(CH3)2NNH2 on the (111) surface of iridium precovered with 7.8 chlorine atoms per nm², periodic surface cell of 1.03 square nanometres
functional: rev-vdW-DF2
remark: this method missed its lab check on clean surfaces; the search may have missed a lower arrangement of the layer
adsorption energy E_ads (negative = bound): -1.36 eV
adsorption energy penalty vs. the clean surface (positive = weaker binding): 0.49 eV

gaseous HfF4(py), name: tetrafluoro(pyridine)hafnium
functional: binary-encounter-Bethe (BEB) theory on G0W0 levels//ωB97X-D3(BJ)
remark: not checked against measurements
total electron-impact ionization cross section at 100 eV: 20.5 Å²
total electron-impact ionization cross section at 200 eV: 17.6 Å²
total electron-impact ionization cross section at 500 eV: 11.0 Å²
total electron-impact ionization cross section at 1000 eV: 6.86 Å²

β-Si3N4(0001) slab with 6.0 NH2 and 6.0 NH surface sites per nm², reaction N-Zr(NMe2)3* + NH3 + NH3 → N-Zr(NH2)(NMe2)2* + HNMe2 + NH3 (co-reactant's ligand exchange; following N-H* + Zr(NMe2)4 → N-Zr(NMe2)3* + HNMe2; the grafted Zr is bonded to one NH and one NH2 of the surface), computational cell spanning 1.50 nm^2
functional: r²SCAN+rVV10
remark: this method missed its lab check on barriers
activation energy from the adsorbed state: 0.92 eV
relative energy of the TS (separated reactants = 0): -0.06 eV
reverse barrier from the adsorbed products: 0.70 eV
overall barrier for reaction and desorption, taken as the largest uphill energy difference from any earlier to any later state: 1.25 eV

Ti in place of Al at the Al3Sc(111)/2L graphene coincidence interface, solute on the most open Al site, 0.87 nm² per solute atom, 3:16 surface-cell match, 30° rotation, graphene strain 1.8% and 1.8%
functional: r²SCAN+rVV10
remark: not checked against measurements; an idealized interface, with no sites tried inside the graphene
E_seg relative to a substitutional site in bulk Al3Sc (negative if bound): 0.11 eV

amorphous Ga-Zn oxide (Ga:Zn = 5:1), O atom (bonded to 3 Ga and 1 Zn; 2.40 Å from the defect) at an O vacancy (charge +2; the missing O was bonded to 2 Ga and 1 Zn; nearest metals Ga at 2.0 Å, Ga at 2.1 Å, Zn at 2.5 Å, Ga at 3.6 Å and Zn at 3.7 Å)
functional: r²SCAN
remark: not checked against measurements; a learned potential made the glass; without the cell's charged background, about 0.2 eV higher per unit of positive charge; with the core hole its sign may differ
initial-state oxygen 1s core-electron binding energy minus its mean value in the film without defects: 1.62 eV
ΔEB(O 1s, initial state) with respect to the same site in the defect-free cell: 1.00 eV

a free-standing (001) film of 6 cation layers cut from antipolar orthorhombic (Pbca) HfO2, indexed on a 10.0 × 5.2 × 5.0 Å cell, bare, doped with 1 Si for Hf per 52 Å² cell, dopants in the outermost cation layer
functional: LDA on r²SCAN+rVV10 geometries
remark: not checked against measurements
dissolution energy of SiO2 (α-cristobalite) with formation of monoclinic HfO2: -0.626 eV per Si
doping-induced change in the vacuum level difference (dopant-side surface minus opposite surface): -1.23 eV

α-cristobalite SiO2(101) with 4.9 single silanols per nm², band of the rock of CH3 bonded to C (the higher in wavenumber of 2 such; one mode per cell) at the reacting site after the step O-H* + Hf(MeCp)2Me(OMe) → O-Hf(MeCp)Me(OMe)* + MeCpH, 1.6 nm² cell
functional: PBEsol
remark: not checked against measurements; the product may have lower forms; rough, from few k-points
infrared intensity per cell, sum of the two in-plane polarizations: 0.7 km/mol

the gas-phase dissociation Hf(NMe2)3(OSiH3)⁺ → Hf(NMe2)2(OSiH3)⁺ + NMe2
functional: ωB97M-V//ωB97X-D3(BJ)
remark: not checked against measurements
D(0 K): 2.59 eV

amorphous HfOF2 (a-HfOF2), top Hf atom (originally bonded to 6 F) carrying 1 py (py = pyridine), in-plane supercell area: 1.39 nm2
functional: r²SCAN+rVV10
remark: a state may be metastable; one site of one small amorphous model
atomic charge of Hf from Bader analysis: 2.88 e
Q_Bader(ligands, total): 0.15 e
Hf atom outward displacement: 0.20 Å
bond length from the Hf atom to its nearest bonded surface atom: 2.07 Å
remaining back-bond count of the Hf atom to the surface: 5

GaP (gallium phosphide), substitutional palladium on the gallium site, μ_tot(q = -2) = 1 μB, μ_tot(q = -3) = 0 μB
functional: DD-r²SCAN
ε(-2/-3) − Ev: 2.03 eV
Ec − ε(-2/-3): 0.33 eV

isolated slab with 6 metal-atom layers built from bulk ferroelectric Pca21 Hf0.5Zr0.5O2 in the (001) orientation, polar axis c, Hf and Zr in alternate planes, 1×2 cell, with 2 × (OH⁻ added on the positive face and H⁺ added on the negative face), doped with 1 Y for Hf and 1 interstitial H per 53 Å² cell, dopants in the outermost cation layer at the polarization's positive face
functional: PBEsol on r²SCAN+rVV10 geometries
remark: not checked against measurements; includes a lasting rearrangement of the host
E_sol relative to bixbyite Y2O3 and H2O (taken up) and monoclinic HfO2 (given off): -1.145 eV per Y

AlN (aluminum nitride), substitutional titanium on the aluminum site next to hydrogen in an interstitial position, charge -1, spin 1/2, about Cs symmetry, nucleus: Ti with 1 H at 1.73 Å and 4 N at 1.99 to 2.13 Å, part of the defect and with the most spin
functional: HSE06
remark: transition-metal guests' couplings missed their lab check; the orbital term is left out, and may be large
A_dip(⁴⁷Ti) (A∥ = A_iso + 2A_dip): -14.0 MHz

hexagonal La2O3, substitutional hafnium on the lanthanum site next to an oxygen self-interstitial, charge 0, spin 1/2, about Cs symmetry, nucleus: La with 7 O at 2.37 to 2.71 Å, 2.56 Å from the atom with the most spin, mean of 2 alike
functional: PBEsol on HSE06 geometries
remark: this charge is never the stable one
spin density integrated over the atom's Voronoi cell: -0.001 electrons

4H-CSi, substitutional chlorine on the carbon site next to substitutional scandium on the silicon site, 4H polytype, charge -1, spin 1/2, on the hexagonal site of C and the quasi-cubic site of Si, about C1 symmetry, nucleus: C with 4 Si at 1.86 to 1.90 Å, 4.37 Å from the atom with the most spin
functional: PBEsol on HSE06 geometries
A_iso(¹³C): 31.3 MHz
dipolar part of the ¹³C hyperfine interaction, (A∥ − A_iso)/2: 0.81 MHz
spin density integrated over the atom's Voronoi cell: 0.013 electrons

anatase (O2Ti), titanium monovacancy, total magnetic moment 2 μB for q = 0 and 1 μB for q = -1, metastable configuration at q = 0
functional: HISS
remark: one charge is never the lowest (negative U); one vibration describes it poorly; the carrier changes its orbital on the way; the host also self-traps holes; from an extrapolated curve; such barriers missed their lab check, and real ones can be far lower
Eb,p (classical, CC diagram, q = -1 before capture): 0.01 eV

Rh (No. 225), (211) cleavage, cut across the 0.78 Å interlayer gap
functional: r²SCAN
remark: r2SCAN probably overstates the clean faces' magnetism
cleavage stress σ at an opening of 0.15 Å (unrelaxed): 20.0 GPa
cleavage stress σ at an opening of 0.3 Å (unrelaxed): 29.8 GPa
cleavage stress σ at an opening of 0.45 Å (unrelaxed): 33.0 GPa
cleavage stress σ at an opening of 0.51 Å (unrelaxed): 33.3 GPa
cleavage stress σ at an opening of 0.6 Å (unrelaxed): 32.8 GPa
cleavage stress σ at an opening of 0.8 Å (unrelaxed): 30.3 GPa

gaseous Zr(SiH3)4, name: tetrakis(silyl)zirconium
functional: G0W0@ωB97X-D3(BJ)//ωB97X-D3(BJ)
remark: not checked against measurements
vertical ionization energy from occupied level 1 (counted from the HOMO, degenerate levels as one): 9.2 eV
vertical ionization energy from occupied level 2 (counted from the HOMO, degenerate levels as one): 10.3 eV
vertical ionization energy from occupied level 3 (counted from the HOMO, degenerate levels as one): 12.5 eV
vertical ionization energy from occupied level 4 (counted from the HOMO, degenerate levels as one): 17.5 eV
vertical ionization energy from occupied level 5 (counted from the HOMO, degenerate levels as one): 37.4 eV

Al(CH3CH(CH2)CH3)2(EtCp) adsorbed on Al-terminated Ni2Al3(10-11)
functional: r²SCAN+rVV10//rev-vdW-DF2
remark: the same calculation in rev-vdW-DF2 missed its lab check on binding energies; an adsorbate's ring lies on the surface, and has nearly left its metal
ΔG_ads (harmonic approximation, 200 °C, 10 Pa): -0.73 eV
ΔG_ads (harmonic approximation, 300 °C, 10 Pa): -0.40 eV
ΔG_ads (harmonic approximation, 400 °C, 10 Pa): -0.07 eV

I loss from AlI3* to give AlI2* and I* on the Al-terminated (110) facet of Al3Ti already carrying 8.6 Br adatoms per nm², periodic surface cell of 1.4 square nanometres
functional: rev-vdW-DF2
remark: this method missed its lab check on clean surfaces' barriers; the layer has a lower arrangement that the search missed; the surface itself rearranges; counts from the reactant's rearranged layer; the top may be too high, as its layer is in a higher form than the reactant's; may include a further rebuilding of the surface
apparent activation barrier, referenced to the gas-phase reactant: 0.81 eV

interstitial N atom close to the interface between SiO2 and Si(001) (model no. 2), 1.3 Å from interface 1 into the Si, q = +1: bonded to 3 Si, q = -1: bonded to 3 Si
functional: HSE06
remark: one site in one model; a metastable level; includes a wider rearrangement of the stack; the defect moves or rebonds away from this site; this method missed its lab check
trap energy ET − EV for the 0/-1 transition, with respect to the a-SiO2 valence band: 4.57 eV
conduction band minimum of amorphous SiO2 minus the (0/-1) charge transition level: 2.90 eV

amorphous In-Zn oxide (In:Zn = 1:5), O atom (bonded to 2 In and 2 Zn at 2.07 to 2.40 Å), defect-free, quenched sample 5
functional: r²SCAN
remark: such values missed their lab check; a learned potential made the glass
oxygen-17 quadrupolar coupling C_Q: 4.25 MHz
ηQ: 0.51

BP (No. 216), Sn substituting for P at the (111) coherent twin boundary, polar rotation twin boundary, defect charge -1, with respect to the same defect in the bulk on the lower-energy side
functional: PBEsol on rescaled r²SCAN geometries (VASP)
remark: not checked against measurements; uncertain by about 0.005 eV from the potential step across the fault
segregation energy in a hexagonally stacked layer 1.0 Å from the fault centre towards the cation face: -0.163 eV
relative defect energy ΔE at a cubic (k) site 1.6 Å from the fault mid-plane towards the anion-polar face: -0.025 eV

monoclinic HfO2, substitutional scandium on the hafnium site next to substitutional tantalum on the hafnium site, most stable geometry for each charge state
functional: HSEsol
remark: not checked against measurements
ε(0/-1) − Ev: 4.86 eV
rate of change with pressure of ET − EV for the (0/-1) level: 27 meV/GPa
pressure coefficient of the energy separation from the (0/-1) level up to the CBM: -16 meV/GPa

C2/m β-Ga2O3 as a free-standing (100) film of 6 cation layers, surface-doped with 1 Al for Ga per 35 Å² cell (outermost cation layer), 2×1, clean, cell for indices 12.2 × 3.0 × 5.8 Å
functional: one-shot HSE06 on r²SCAN+rVV10 orbitals and geometries
remark: the same calculation in r2SCAN+rVV10 missed its lab check
energy change on moving Al from the slab center to the given site (negative if downhill): 0.227 eV per Al